First-principles data

We ran LDA on r2SCAN+rVV10 geometries on V_O at the 180° domain wall parallel to (100) in the polar orthorhombic Pca2₁ phase of Hf0.5Zr0.5O2 (with the tetragonal pattern reversed and the polar layers in register, cations ordered in planes that alternate along c, charge +2, defect at (0.25, 0.25, 0.25) of the non-polar parent's cell, 4-fold O site, one defect per 51 Å² of wall, wall moving with oxygen crossing the cation plane) (remark: not checked against measurements; the wall slides freely from some places; a well on the path isn't counted; uncorrected for its images' field, which can attract the wall) and found that its overall energy barrier for the domain wall to pass the defect, easier direction is 0.401 eV and its largest overall uphill energy for the domain wall to get past the defect, harder of the two directions is 0.478 eV.
When Al substituting for Hf paired with an O vacancy at the 180° domain wall on (010) in polar orthorhombic (Pca2₁) Hf0.5Zr0.5O2 (with the tetragonal pattern kept and the polar layers in register, cations ordered in planes that alternate along c, charge +1, defect at (0, 0, 0) and (0.25, -0.25, 0.25) of the non-polar parent's cell, 3-fold O site, one defect per 53 Å² of wall, wall moving with oxygen staying in its cation tetrahedron) is calculated with LDA on r2SCAN+rVV10 geometries (remark: not checked against measurements; the defect partly reverses its neighbours; the wall slides freely from some places; only estimated from the clean wall's barrier; uncorrected for its images' field, which can attract the wall), the overall energy barrier for the domain wall to pass the defect, easier direction is 0.409 eV and the largest overall uphill energy for the domain wall to get past the defect, harder of the two directions is 1.093 eV.
When Y in place of Zr paired with a vacancy of O at the 180° domain wall on (100) in polar orthorhombic (Pca21) ZrO2 (with the tetragonal pattern reversed and the polar layers in register, charge +1, defect at (0, 0, 0) and (0.25, -0.25, -0.25) of the non-polar parent's cell, 3-fold O site, one defect per 51 Å² of wall, wall moving with oxygen crossing the cation plane) is calculated with r2SCAN+rVV10 (remark: not checked against measurements; the wall slides freely from some places; a well on the path isn't counted; uncorrected for its images' field, which can attract the wall), the overall energy barrier for the domain wall to pass the defect, easier direction is 1.003 eV and the largest overall uphill energy for the domain wall to get past the defect, harder of the two directions is 1.163 eV.
When two paired substitutional Sc on Al sites at the 180° domain boundary on the (21-30) plane in wurtzite AlN (an IDB* with a kink every 2½ cells, whose step moves those kinks, charge 0, defect at (0.333, 0.667, 0) and (-0.667, -0.333, 0) of the non-polar parent's cell, one defect per 123 Å² of wall) is calculated with r2SCAN on r2SCAN+rVV10 geometries (remark: not checked against measurements), the overall energy barrier for the domain wall to pass the defect, easier direction is 1.597 eV, the largest overall uphill energy for the domain wall to get past the defect, harder of the two directions is 1.614 eV and the barrier to domain-wall motion in the defect-free reference, same wall area is 1.519 eV.